[rev-vdW-DF2//r2SCAN+rVV10] OH-covered am-InGaZnO4 in a rearranged geometry, with 3.4 × 10¹⁴ OH/cm² replaced by Br, reaction OH(surface) + HBr(g) → Br(surface) + H2O(g), simulation cell with a 1.16 nm² cross-section parallel to the surface (remark: not checked against measurements; a rebuilt layer, which a real surface needn't reach; one patch of a glass that a learned potential made): mean reaction energy between zero coverage and this coverage = -0.76 eV, coverage-averaged reaction energy, 1.7 nm⁻² → this coverage = -0.60 eV
[LDA] SrTiO3 with the perovskite structure, (001) film at +1% biaxial strain, space group Ima2 (remark: not checked against measurements; its symmetry isn't settled): strain-induced energy change ΔE from the zero-stress state = 10.3 meV per formula unit, in-plane stress (σxx + σyy)/2 (tensile positive) = 2.6 GPa
[LDA on r2SCAN+rVV10 geometries] freestanding (110)-oriented monoclinic HfO2 (P21/c) thin film with a thickness of 8 cation layers, -3% in-plane biaxial strain, unpassivated (remark: not checked against measurements): specific surface energy (mean of both faces, relative to the equally strained crystal) = 1.88 J/m^2, ΔE vs. unstrained bulk m-phase (P21/c) = 559.6 meV per cation, bulk energy difference ΔE (equally strained parent crystal minus unstrained monoclinic P21/c) = 38.4 meV per cation, magnitude of the vacuum-level step across the film = 0.00 eV
[HSE06] BN (space group F-43m), C at the B position, charge 0, spin 1/2, about C3v symmetry, nucleus: N with 1 C at 1.46 Å and 3 B at 1.56 to 1.60 Å, 1.46 Å from the atom with the most spin, mean of 3 alike (remark: this charge is never the stable one): ¹⁴N principal hyperfine coupling constant (smallest in magnitude) = -3.02 MHz, nitrogen-14 hyperfine interaction tensor eigenvalue with the middle absolute value = -5.42 MHz, ¹⁴N HFC tensor principal value of greatest magnitude = -6.13 MHz, part of the ¹⁴N hyperfine constant a_iso due to core-electron spin polarization = 0.72 MHz
[ωB97M-V//r2SCAN+rVV10] AlMe2Cl adsorbed on α-quartz SiO2(0001) with 9.7 F per nm², undissociated, 0.70 molecules/nm² (remark: not checked against measurements; at best metastable, as a reacted form is lower in r2SCAN+rVV10): adsorption energy referenced to half a gas-phase [AlMe2Cl]2 molecule = 0.14 eV
[r2SCAN+rVV10//rev-vdW-DF2] the reaction SiCl3N(C(CH3)(NCH(CH3)2))(CH(CH3)2)* → iPr-amd* + SiCl3* on Si-terminated CoSi2(111), iPr-amd: N,N'-diisopropylacetamidinate (remark: the same calculation in rev-vdW-DF2 missed its lab check; a lower, chelated state may have been missed; a lower path, on which other bonds change too, may exist): activation energy from the adsorbed reactant = 2.49 eV
[HSE06 on r2SCAN+rVV10 geometries] freestanding (100)-oriented monoclinic ZrO2 (P21/c) thin film with a thickness of 6 cation layers, 28 Å² surface cell, 2 × (one O swapped for 2 F) on each of the top and bottom faces (remark: this method missed its lab check; the k-mesh can miss a band edge): E_vac − E_VBM(bulk) averaged over both surfaces = 8.46 eV
[r2SCAN+rVV10//rev-vdW-DF2] the reaction CH2C(O)CHC(C)O* → CH2C(CH)O* + CCO* on Ru(10-11) (remark: the same calculation in rev-vdW-DF2 missed its lab check): activation energy from the adsorbed reactant = 1.29 eV
[rev-vdW-DF2] CH3OH(ads) → CH2OH(ads) + H(ads) on Al-terminated RuAl(100) (remark: not checked against measurements): reaction energy at infinite separation of the adsorbed species = -0.07 eV
[transition-state theory on RPBE] isolated Ru_ad on Cu(111) with a 1/4 ML S adlayer (remark: not checked against measurements; functionals disagree on its spin; the added element's arrangement is assumed; the prefactor is assumed, and may be tenfold off): per-path rate constant for hopping in the lowest-barrier direction at 25 °C = 0.28 s⁻¹, per-path rate constant for hopping in the lowest-barrier direction at 100 °C = 170 s⁻¹, per-path rate constant for hopping in the lowest-barrier direction at 250 °C = 270000 s⁻¹, per-path rate constant for hopping in the lowest-barrier direction at 400 °C = 1.7e+07 s⁻¹
[scalar-relativistic Hartree-Fock] an isolated pair of neutral Sc and Mo atoms, lowest electronic state found, relative to the separate atoms (remark: not checked against measurements): pair potential V(r) at r = 2 Å = 3.480 eV
[HSE06-D3//r2SCAN+rVV10] SiMe3(NHSiMe3) adsorbed on fluorinated α-Al2O3(0001), with 15.3 bridging F per nm², undissociated, 0.73 molecules/nm² (remark: not checked against measurements): adsorption energy (negative if bound) = -0.63 eV
[HSE06] an O vacancy with added 2 F near the interface of amorphous HfO2 on amorphous In3GaZn2O8, 2.9 Å into the amorphous In3GaZn2O8 from interface 1 (remark: one site in one model; includes a wider rearrangement of the stack; a lower structure may be missing; not checked against measurements): energy change on passivation, atoms exchanged with F2 molecules, Fermi level at midgap of amorphous In3GaZn2O8 (negative if exothermic) = -4.94 eV, passivation energy by reaction with 2 HF molecules and release of H2, negative if exothermic, Fermi level at midgap of amorphous In3GaZn2O8 = 0.87 eV
[PBEsol + Landauer transport] Al substituting for Cu at the (101)[010] symmetric tilt grain boundary in θ-CuAl2, 1.08 solute atoms per nm² (remark: the same calculation in r2SCAN missed its lab check on pure metals' clean boundaries; a lower structure of the clean boundary exists; the solute hardly binds there; the solute's site lies off the boundary plane; may not be converged): change in specific resistance relative to the clean grain boundary = 0.030 fΩ m², area-normalized resistance = 0.667 fΩ m², electron reflection coefficient R (mean) = 40.3 %, Landauer conductance per unit area = 0.6038 ×10¹⁵ S/m²
[r2SCAN+rVV10] Ce-doped tetragonal Hf0.5Zr0.5O2 (P42/nmc) with 18.8% of the cation sites substituted, fully relaxed, single Hf13Zr13Ce6O64 SQS (remark: the tetragonal cell is distorted, and is tetragonal only on average): mean Bader charge on Ce atoms = 2.41 e, mean Bader charge on Hf atoms = 2.73 e, mean Bader charge on Zr atoms = 2.70 e, mean Bader charge on O atoms = -1.33 e
[PBEsol on r2SCAN geometries] ZnSe (space group F-43m), Mg on Zn's site at the coherent twin boundary on (111), a rotation twin, charge 0 (remark: not checked against measurements): segregation energy at the site closest to the fault plane (negative = bound) = -0.012 eV, E_seg at the most stable site near the fault, negative for binding = -0.015 eV
[PBE0-D3(BJ)//ωB97X-D3(BJ)] gaseous AsO2F, name: fluorodioxoarsenic (remark: not checked against measurements): IE_v = 12.55 eV, adiabatic ionisation energy = 12.15 eV, electron affinity at the fixed neutral geometry = 1.38 eV, adiabatic electron affinity (EA_a) = 2.99 eV, vertical detachment energy of the anion = 3.99 eV
[RPBE on rescaled r2SCAN geometries] NbP (space group I41md), free-standing [110] nanowire (d = 0.66 nm), Nb5P5 per period, 10 atoms in total (remark: not checked against measurements; partly reconstructed from the ideal cut): energy per atom relative to the bulk crystal at 0 K = 0.803 eV/atom, excess energy per unit nominal surface area at 0 K = 1.30 J/m^2
[HSE06 on r2SCAN geometries] AlN (space group P63mc), wurtzite, [0001] tension at a fixed hydrostatic pressure of 4 GPa, other stress components relaxed, stress and strain relative to the hydrostatic state (remark: on a coarse k-mesh that may miss the band edges): Eg at σ_max(r2SCAN) = 3.63 eV
[LC-ωPBE-D3(BJ)/SMD//B3LYP-D4 with no outer waters and a literature proton hydration energy] reaction [Zn(NO3)(H2O)5]⁺ ⇌ [Zn(NO3)(OH)(H2O)3] + H2O + H⁺ in aqueous solution, ligand, in any protonation state: nitrate (remark: the same calculation in ωB97M-V/SMD missed its lab check; the method's mean absolute error on like measurements is 4.1 log units): acid ionization constant (pK_a) at 25 °C = 8.7
[dielectric-dependent range-separated hybrid r2SCAN] freestanding 1T-ZrS2 monolayer with one H adatom: stable charge state at midgap Fermi level = 1 e, q_max (stable charge states) = 1 e, lowest accessible stable charge state q = -1 e
[optB88-vdW//rev-vdW-DF2] reaction SiCH3* + H* → CH4* + Si* on Si-terminated tetragonal MoSi2(112) (remark: not checked against measurements; the surface itself rearranges): reaction energy at infinite separation of the adsorbed species = 0.34 eV
[ωB97X-D3(BJ)] bimolecular oxidative-addition reaction between Rh(CH2CHCH2)(CO)(g) and SiH2Cl2(g) producing RhH(CH2CHCH2)(SiHCl2)(CO)(g) (remark: the bond is only partly broken in the product): q_Hirshfeld(Rh) in the product = 0.20 e
[transition-state theory on r2SCAN+rVV10] bare tungsten(110), reaction Mo(CO)6 → Mo(CO)5* + CO* at a full inhibitor layer of (dimethylamino)trimethylsilane (bound by SiMe3(NMe2) → SiC5H14N* + ½ H2; 2.0 per nm²), 1.48 nm² surface unit cell, gas-phase pressure of 10 Pa (remark: not checked against measurements; from a constrained structure, not a true saddle; the inhibitors move aside, over an unknown barrier; the rate leaves out the wait in a deeper state, so may be far too fast; the top may be a constrained point on the way into the layer; with estimated vibrations): log10 of the prefactor of the reaction from the adsorbed state in s⁻¹ at 250 °C = 10.4, base-10 logarithm of the unimolecular rate constant from the adsorbed state in s⁻¹ at 250 °C = 12.1, base-10 logarithm of the reverse rate coefficient in s⁻¹ at 250 °C = -25.6, log10 of the reactive uptake coefficient at 250 °C = -1.0
[r2SCAN+rVV10] polar orthorhombic Hf0.5Zr0.5O2 (space group 29) with cation-site Y at 6.25% and compensating O vacancies on 1.56% of the O sublattice, (111)-oriented film, ε = -3% (biaxial), one Hf15Zr15Y2O63 special quasirandom structure, monodomain, x1 along the long cell axis, x3 along P referenced to fluorite (remark: not checked against measurements): 33 component of the piezoelectric stress tensor e = -2.34 C/m2, 31 component of the piezoelectric stress tensor e = -0.53 C/m2, 32 component of the piezoelectric stress tensor e = -1.96 C/m2, 15 component of the piezoelectric stress tensor e = 0.01 C/m2, 24 component of the piezoelectric stress tensor e = 0.85 C/m2
[ωB97M-V/SMD//B3LYP-D4] second transition state in the aqueous cleavage of the Si-O bond of Si(CH2Cl)(OH)2-OSiH3 (a cluster model of a low-k film or a silane's monolayer) by H3PO4, 3 further explicit waters, etchant at 1 mol/L, associative path; at this point: Si-O breaks and H transfer: Si-O Wiberg bond order (bond to the leaving group) = 0.38, central Si atomic charge (IAO) = 1.79 e, intrinsic atomic orbital (IAO) charge of the departing oxygen = -0.91 e
[HSE06 on r2SCAN+rVV10 geometries] cubic NaCl-structured Al0.75Sc0.25N with anion-site O (6.25% of anion sites) compensated by cation-site vacancies (2.08% of cation sites), fully relaxed, single Al35Sc12N45O3 SQS (remark: the same calculation in r2SCAN+rVV10 missed its lab check): total energy difference with respect to the wurtzite phase = 162.9 meV per formula unit
[ωB97M-V/SMD//B3LYP-D4] aqueous Si–N cleavage of the Si(NHSiH3)2(NH2)-NHSiH3 cluster model of SiN_x with water as the reactant and H3PO4 as the promoter, microsolvated by 3 extra waters, 1 mol/L etchant, associative route (remark: this method missed its lab check): ΔE_elec of the reactant complex vs. separated reactants = -69.1 kJ/mol, electronic energy of the first transition state (Si-O bond formation) relative to the separated reactants = -48.3 kJ/mol, first-intermediate (adduct) electronic energy relative to the free reactants = -65.8 kJ/mol, Eel(TS2, 2 H transfers) − Eel(separated reactants) = -46.2 kJ/mol, electronic energy of the second intermediate (adduct) relative to the isolated reactants = -94.5 kJ/mol, electronic energy ΔE of the third TS (rupture of the Si–N bond) measured from the isolated reactants = -80.3 kJ/mol
[PBEsol on r2SCAN+rVV10 geometries] a free-standing (100) film of 6 cation layers cut from polar orthorhombic (Pca21) Hf0.5Zr0.5O2, polar axis c, Hf and Zr in alternate planes, 1×2 cell, bare, doped with 2 Gd for Hf and 1 O vacancy per 51 Å² cell, dopants in the second cation layer at the face with the lower vacuum level before doping (remark: not checked against measurements; the doped film is only metastable): solution energy E_sol referenced to C-type Gd2O3 and monoclinic HfO2 = 0.465 eV per Gd, doping-induced change in the work function difference between faces (initially higher vacuum-level face minus initially lower) = 0.36 eV
[PBE0-D3(BJ) on r2SCAN+rVV10 geometries] Si3N4 glass, reaction Si-N + HCl → Si-Cl + H-N of one molecule with one Si-N bond, typical-bond average, N = 3 (remark: the same calculation in r2SCAN+rVV10 missed its lab check on reaction energies; a learned potential made the glass; many such bonds gave no path; at some sites the attacked bond doesn't fully break): ΔEr with respect to the isolated gas molecule and the empty glass host (exothermic if < 0) = 1.72 eV
[CCSD(T)//ωB97X-D3(BJ)] C6H6⁺ + Mo⁻ ion-pair channel in gas-phase electron–Mo(C6H6) collisions (remark: not checked against measurements; some of this molecule's thresholds have a large triples correction): thermodynamic energy threshold E_thr at 0 K = 9.84 eV
[HSE06+rVV10 on r2SCAN+rVV10 geometries] Fe/1T-PtS2 monolayer with one upper-face S monovacancy (one Fe atom, no substrate) (remark: not checked against measurements; assumes that the spin changes freely): penetration barrier from above, relative to the landing site = 2.07 eV, through-sheet diffusion barrier from below, starting at the landing site = 1.68 eV